Simulation summary

The band of the umbrella of SiH3 bonded to Ge (one mode per cell) at the reacting site before the step SiH3* → SiH* + H2(g) (at two bonded surface atoms (Ge-SiH3 and Ge-H)) on Ge(110) with adsorbed H covering the rest of the surface (1.4 nm² surface cell) was studied in rev-vdW-DF2, where its band position (harmonic approximation) equals 827 cm⁻¹.
Within r2SCAN+rVV10, a gain peak (mostly the Sn-H stretch of SnH3 bonded to Si) in the infrared difference spectrum (after less before, reacting groups only, field normal to the surface, 20 cm-1 line width) of the step SnH4(g) → SnH3* + H* (at the two atoms of one dimer (bare Si and bare Si)) on Si(001)-2×1 surface without adsorbates (2.4 nm² surface cell) (remark: the product may have lower forms) is found to have a band position (harmonic approximation) of 1911 cm⁻¹.
The band of the Si-N stretch of NH2 bonded to Si (mixed with the motion of the slab's own bonds; 7 modes per cell) on (101)-oriented alpha-cristobalite SiO₂ with 4.9 surface NH₂ sites per nm² (1.6 nm² surface cell) was studied in rev-vdW-DF2 (remark: such values missed their lab check in r2SCAN+rVV10; one of several forms of this termination), where its harmonic band position averaged over modes with intensities as weights equals 844 cm⁻¹.
Within rev-vdW-DF2, the band of the Si-N stretch of NH2 bonded to Si (mixed with the motion of the slab's own bonds; 2 modes per cell) at the reacting site before the step N-MoF5* + NH3 → N-MoF4(NH2)* + HF (earlier: MoF6 binds at N-H and loses F as HF; one surface proton had also moved) on β-Si3N4(0001) with 6.0 NH2 and 6.0 NH per nm² (1.5 nm² cell) (remark: such values missed their lab check in r2SCAN+rVV10) is found to have a harmonic band position averaged over modes with intensities as weights of 840 cm⁻¹.
The O vacancy paired with a H interstitial (V_O–Hᵢ) in ferroelectric orthorhombic hafnium(IV) oxide (charge +1, at a 3-fold site of O, C1 symmetry, local vibrational mode: the 2nd highest of 3) was studied in HSE06 at r2SCAN's lattice (remark: the H fills the vacancy), where its harmonic wavenumber ν̃ equals 987 cm⁻¹.
Within ωB97X-D3(BJ), gaseous SiOF⁻ (singlet, anion of: fluorooxosilicon) is found to have a mode 1 harmonic frequency (3 modes sorted low to high) of 346 cm⁻¹, a mode 2 harmonic frequency (3 modes sorted low to high) of 655 cm⁻¹ and a mode 3 harmonic frequency (3 modes sorted low to high) of 1138 cm⁻¹.
The band of the scissor of PH2 bonded to P (one mode per cell) at the reacting site after the step PH3(g) + H* → PH2* + H2(g) (at a surface P atom; with one H on each dimer) on H-covered In0.5Ga0.5P(001)-2×2 (1.3 nm² surface cell) was studied in r2SCAN+rVV10 (remark: the product may have lower forms), where its band position (harmonic approximation) equals 1092 cm⁻¹ and its ν̃_harm with H replaced by ²H equals 785 cm⁻¹.
A Si atom occupying a Ga lattice site paired with a native O interstitial (Si_Ga–Oᵢ) in indium gallium zinc oxide (InGaZnO₄) (P2/m) (Ga and Zn ordered in rows, charge +1, C1 but nearly Cs symmetry, local vibrational mode: the 3rd highest of 4) was studied in RPBE at r2SCAN's lattice (remark: its lab check passed, but had no case like this), where its harmonic wavenumber ν̃ equals 787 cm⁻¹.
Y on Hf's site next to interstitial H in HfSiO4 (I41/amd) (charge 0, C1 symmetry, local vibrational mode: the highest of 4, mainly a stretch of O-H) was studied in r2SCAN meta-GGA (remark: rough, as the stretch pulls hard on its neighbours), where its harmonic wavenumber ν̃ equals 3271 cm⁻¹, its harmonic wavenumber with deuterium substituted for the hydrogen atom of the defect equals 2382 cm⁻¹ and its harmonic vibrational frequency with ¹⁸O substituted for ¹⁶O at an O site 0.99 Å from the defect H atom equals 3261 cm⁻¹.
An Al atom occupying a Zr lattice site paired with a C atom occupying an O lattice site (AlZr–CO) in baddeleyite (zirconium(IV) oxide) (charge +3, at a 3-fold site of O, C1 symmetry, local vibrational mode: the 2nd highest of 3, mainly a stretch of O-C) was studied in r2SCAN meta-GGA (remark: its lab check passed, but had no case like this), where its harmonic wavenumber ν̃ equals 1286 cm⁻¹, its vibrational frequency in the harmonic approximation with the defect's C labelled as ¹³C rather than ¹²C equals 1253 cm⁻¹ and its harmonic vibrational frequency with ¹⁸O substituted for ¹⁶O at an O site 1.31 Å from the defect C atom equals 1265 cm⁻¹.
Within r2SCAN meta-GGA, a C atom occupying an Al lattice site paired with an Y atom occupying an Al lattice site (CAl–YAl) in sapphire (aluminum(III) oxide) (charge +1, C1 symmetry, local vibrational mode: the highest of 3) (remark: its lab check passed, but had no case like this) is found to have a harmonic wavenumber ν̃ of 1427 cm⁻¹ and a vibrational frequency in the harmonic approximation with the defect's C labelled as ¹³C rather than ¹²C of 1386 cm⁻¹.
Within ωB97X-D3(BJ), gaseous SnHBr2⁺ (singlet, cation of: dibromohydridotin) is found to have a mode 1 harmonic frequency (6 modes sorted low to high) of 79 cm⁻¹, a mode 2 harmonic frequency (6 modes sorted low to high) of 299 cm⁻¹, a mode 3 harmonic frequency (6 modes sorted low to high) of 346 cm⁻¹, a mode 4 harmonic frequency (6 modes sorted low to high) of 388 cm⁻¹, a mode 5 harmonic frequency (6 modes sorted low to high) of 539 cm⁻¹ and a mode 6 harmonic frequency (6 modes sorted low to high) of 2061 cm⁻¹.
Within RPBE at r2SCAN's lattice, the N vacancy paired with a H interstitial (V_N–Hᵢ) in w-aluminium nitride (charge 0, Cs symmetry, local vibrational mode: the highest of 3, an asymmetric Al-H-Al stretch) (remark: rough, as the stretch pulls hard on its neighbours) is found to have a harmonic wavenumber ν̃ of 2158 cm⁻¹.
Zr on La's site next to interstitial O in hexagonal La2O3 (P-3m1) (charge -1, C3 but nearly C3v symmetry, local vibrational mode: the 2nd highest of 2, mostly of atoms other than the defect's O) was studied in PBEsol at r2SCAN's lattice (remark: its lab check passed, but had no case like this), where its harmonic wavenumber ν̃ equals 593 cm⁻¹.
The band of the antisymmetric Hf-N stretch of N bonded to two C and Hf (mixed with the rock of CH3 bonded to N; 2 modes per cell) at the reacting site after the step Si-H* + Hf(NMe2)4 → Si-Hf(NMe2)3* + HNMe2 on H-passivated Si₀.₅Ge₀.₅(100)-2×1 surface with one H atom per dimer atom (1.2 nm² surface cell) was studied in rev-vdW-DF2 (remark: one random arrangement of the alloy; the product may have lower forms), where its harmonic band position averaged over modes with intensities as weights equals 530 cm⁻¹.
Within ωB97X-D3(BJ), gaseous SbCl2I⁻ (doublet, anion of: dichloroiodoantimony) is found to have a mode 1 harmonic frequency (6 modes sorted low to high) of 27 cm⁻¹, a mode 2 harmonic frequency (6 modes sorted low to high) of 64 cm⁻¹, a mode 3 harmonic frequency (6 modes sorted low to high) of 115 cm⁻¹, a mode 4 harmonic frequency (6 modes sorted low to high) of 139 cm⁻¹, a mode 5 harmonic frequency (6 modes sorted low to high) of 236 cm⁻¹ and a mode 6 harmonic frequency (6 modes sorted low to high) of 353 cm⁻¹.